monoclinic HfO2 in P21/c, monoclinic, O_i–O_i complex, charge +1, spin 1/2, about C1 symmetry, nucleus: Hf with 8 O at 2.04 to 2.82 Å, 2.82 Å from the atom with the most spin by PBEsol on HSE06 geometries (remark: the isotropic part lacks core polarization) -> ¹⁷⁷Hf Fermi contact hyperfine interaction 6.71 MHz, dipolar ¹⁷⁷Hf hyperfine coupling constant T (A∥ = a_iso + 2T) 2.71 MHz